DFT results

Task: estimate the r2SCAN+rVV10 result for C10H16N2S4 (P-1).
Answer: mh* (13° from c) 17 m_e and effective mass of holes at 14° to the a-axis 29 m_e

Task: estimate the r2SCAN+rVV10 result for C10H18O4 (P21/c).
Answer: m*h (∥ [10−1]) 1.3 m_e and b-axis hole effective mass 23 m_e

Task: estimate the r²SCAN result for CsNaCeF6 (P-31c).
Answer: ab-plane hole mass 27 m_e and c-axis hole mass mh,c 14 m_e

Task: estimate the r2SCAN+rVV10 result for Ra4TeSe3 (Pmmm, orthorhombic).
Answer: b-axis hole effective mass 0.36 m_e, hole effective mass along a 2.0 m_e and c-axis hole mass mh,c 2.8 m_e

Task: estimate the r2SCAN+rVV10 result for RbAgAuCl6 (P1).
Answer: hole mass along an axis tilted 3° from [110] 5.6 m_e

Task: estimate the r2SCAN+rVV10 result for C20H36NiS8 (P-1, triclinic).
Answer: hole effective mass along a 2.3 m_e and hole mass along an axis tilted 14° from [01−1] 44 m_e

Q: What does r2SCAN+rVV10 give for YInSeS (R3m)?
A: The ab-plane hole mass is 0.60 m_e and the c-axis hole mass mh,c is 0.18 m_e.

Q: What does r2SCAN+U+rVV10 give for CrPbCsCl6 (P312, trigonal)?
A: The ab-plane hole mass is 46 m_e.

Task: estimate the r2SCAN+rVV10 result for C22H16Cl2CuN8O8 (P-1, triclinic).
Answer: mh at 5° to the (100) plane normal 25 m_e

Task: estimate the r²SCAN result for LiVO2(IO3)2 (P21/c).
Answer: b-axis hole effective mass 5.3 m_e, effective mass of holes at 15° to the a-axis 5.5 m_e and effective mass of holes at 15° to the ab-plane normal 13 m_e

Task: estimate the r2SCAN+rVV10 result for Ba2Rb2CsBr7 (Imm2, orthorhombic).
Answer: hole effective mass along a 2.1 m_e and c-axis hole mass mh,c 2.6 m_e

Task: estimate the r2SCAN+U result for MoInO4 (C2/c, monoclinic).
Answer: mh* (⊥ ab plane) 2.2 m_e and hole effective mass along a 3.6 m_e